Within r2SCAN+rVV10//rev-vdW-DF2, Ni(PF₃)₄ on Al-terminated NiAl(100) (remark: the same calculation in rev-vdW-DF2 missed its lab check on binding energies; some starts fell apart, so it may be short-lived) is found to have a harmonic free energy of adsorption at 10 Pa (200 °C) of 0.83 eV, a harmonic free energy of adsorption at 10 Pa (300 °C) of 1.09 eV and a harmonic free energy of adsorption at 10 Pa (400 °C) of 1.34 eV.
A Zr substitutional on Mg in MgO (space group Fm3̄m, cubic) (spin state with total moment 1 μB for defect charge +1 and 2 μB for defect charge 0) was studied in r2SCAN meta-GGA, where its mass-weighted displacement ΔQ between the charge states (+1/0) equals 1.10 amu^½ Å and its largest displacement of an atom between the charge states (+1/0) equals 0.11 Å.
Interstitial K in zinc-blende GaP (space group F-43m) was studied in DD-RSH-CAM, where its distance from the K atom to its nearest neighbour, Ga (charge +1) equals 2.60 Å.
Within HSE06 hybrid DFT, Si replacing Al, plus added H, near the interface of an amorphous Al₂O₃ layer on amorphous InGaZnO₄ (at a depth of 0.9 Å in amorphous Al₂O₃ from interface 1) (remark: one site in one model; the passivant doesn't stay bonded at the defect) is found to have a net spin moment (charge state +1) of 1 μB and a largest Hirshfeld spin of one atom, on H (charge state +1) of 0.57 μB.
An Y substitutional on Al complexed with a La substitutional on Al in corundum (Al₂O₃) (charge +1, spin 1/2, about C1 symmetry, nucleus: O with 3 Al at 1.87 to 1.97 Å, 1 O at 2.12 Å and 1 Y at 2.51 Å, with the most spin) was studied in HSE06 hybrid DFT, where its net p spin on the atom (in its PAW sphere) equals 0.406 electrons.
AlSb:Te (F-43m, N_Te = 2.7×10²⁰ cm⁻³, 1.56% of Sb sites) (ordered neutral dopants, r2SCAN+rVV10 lattice parameters of the pristine host, spin-orbit coupling neglected) was studied in r2SCAN meta-GGA (remark: not checked against measurements), where its shift of the valence band edge on doping (aligned at the host's cores) equals -0.024 eV, its spectral weight kept by the valence band edge equals 99 %, its share of the valence band edge on Te equals 0.5 %, its shift of the conduction band edge on doping (aligned at the host's cores) equals -0.033 eV, its spectral weight kept by the conduction band edge equals 96 % and its share of the conduction band edge on Te equals 2.8 %.
Within r2SCAN+rVV10, the etch step *GaF + *N + HF(g) + HF(g) → *GaF-F + *N-H + HF(g) (HF splitting its H-F bond over GaF and N, with a second HF as the proton's relay) on GaN(101̄0) surface with one terminal Ga-F bond per top-layer Ga and one terminal N-H bond per top-layer N (A_cell = 0.99 nm²) is found to have a zero-point correction to the co-adsorption energy of both molecules before reaction of 0.16 eV and a zero-point correction to the reaction energy (from the separated reactants to the separated products) of 0.11 eV.
A C atom (in C4H10N; bonded to 3 H and C; one of 2 alike) of the adsorbed product of the step SiH2(NEt2)2 → SiH2(NEt2)* + NEt2* on bare Ge(100) in the p(2×2) buckled-dimer reconstruction (surface coverage 0.78 nm⁻²) was studied in r2SCAN ΔSCF on r2SCAN+rVV10 geometries (remark: its lab check passed, but had no case like this; the product may have lower forms), where its core-level C 1s binding energy (from the vacuum level of the adsorbate-free surface, calibrated to one measured line) equals 289.64 eV.
Within r2SCAN meta-GGA, an O atom (bonded to 2 In and 2 Zn; 3.46 Å from the defect) at an O vacancy holding one H (charge -1; as H on metal; the missing O was bonded to 2 In and 2 Zn; nearest metals Zn at 1.7 Å, In at 1.8 Å, Zn at 2.0 Å, In at 2.4 Å and In at 3.5 Å) in amorphous In-Ga-Zn-O (In:Ga:Zn = 2:1:3) (remark: such values missed their lab check; a learned potential made the glass; it may ionize in a larger cell; metals trap two of the electrons, and in HSE06 such forms are almost never as stable as charge +1) is found to have a quadrupole coupling C_Q of ¹⁷O of -0.84 MHz and a field-gradient asymmetry η of 0.66.
Within TASK on r2SCAN+rVV10 geometries, a ferroelectric o-phase (Pca21) Hf₀.₅Zr₀.₅O₂ (001) layer between two grounded Ta-terminated TaN (111) contacts (8 cation planes thick, ordered alloy, rock-salt TaN strained to fit the film, abrupt single-domain model, polarization counted from cubic fluorite, with 1/2 O added for each outermost cation at its top interface, at the top electrode) (remark: the same calculation in r2SCAN+rVV10 missed its lab check; an electrode reconstructed; includes any change in the interface's bonding) is found to have a change in the electron barrier on polarization switching (pointing away from the electrode minus toward it) of -0.41 eV.
An added O atom (bonded to 3 W at 2.11 to 2.26 Å and 2 Hf at 2.41 to 2.43 Å; 1.4 Å outside the electrode's outer plane) at interstitial O (1.4 Å outside the electrode's outer plane) in a stack of W(110)/amorphous HfO₂/W(110) with an excess of 6.2 O atoms nm⁻² was studied in LAK ΔSCF on r2SCAN geometries (remark: atoms' shifts narrowly missed their lab check; one small model of the interface; the stack has a lower, rebuilt form; the shift's zero is unsure by a few tenths of an eV), where its core-level O 1s binding-energy shift (relative to the mean line 3 to 5.5 Å from the metal in the amorphous HfO2 without the defect) equals -0.10 eV.
Within optB88-vdW//rev-vdW-DF2, SiH₃N(CH₃)₂ adsorbed at 3.4 acac nm⁻² precoverage on the Si-terminated CoSi₂(111) surface (1.49 nm² cell, acac: acetylacetonate) (remark: the same calculation in rev-vdW-DF2 missed its lab check on clean surfaces; the surface itself rearranges; the layer rearranges into a lower form than its reference; an adsorbed state may be short-lived; it may split as it lands; the layer has a lower arrangement that the search missed) is found to have an adsorption energy (negative if bound) of -0.46 eV.
Within LDA on r2SCAN+rVV10 geometries, the Al(001)/P4mm-PbTiO₃(001)/Al(001) junction in short circuit (16 cation planes thick, ending in TiO₂ below and PbO above, fcc Al strained to fit the film, abrupt single-domain model) (remark: not checked against measurements; an electrode reconstructed) is found to have an energy difference between the polarities (polarized up minus down) of 0.19 J/m².
the intermediate in the aqueous cleavage of the Si-O bond of Si(CH2OH)(OH)2-OSiH3 (a cluster model of a low-k film or a silane's monolayer) by water (3 further explicit waters, in pure water, associative path; at this point: adduct) was studied in ωB97M-V/SMD//B3LYP-D4, where its Si-O Wiberg bond order (bond to the leaving group) equals 0.51, its intrinsic atomic orbital charge on the central Si equals 1.75 e and its intrinsic atomic orbital charge on the leaving O equals -1.03 e.
SiO₂ (space group P4₁2₁2, tetragonal) (low-cristobalite structure, pulled along [110], all other stress components zero) was studied in r2SCAN meta-GGA (remark: the structure may change to another form before the highest stress; past the peak, where the crystal may have given way; past the first instability in r2SCAN), where its transverse strain (perpendicular to the load and to [001], at 55% tensile strain) equals -25.2 %.
Br at a vacancy trap site in Pd (space group Fm3̄m, cubic) (equilibrium vacancies, 1 bar Br₂, compound formation excluded) was studied in r2SCAN+rVV10 on rescaled r2SCAN geometries (remark: not checked against measurements; run without spin, though r2SCAN would give the crystal moments), where its log10 of the solubility in Br atoms per host atom (100 °C) equals -17.2, its log10 of the solubility in Br atoms per host atom (400 °C) equals -11.0 and its log10 of the solubility in Br atoms per host atom (800 °C) equals -8.0.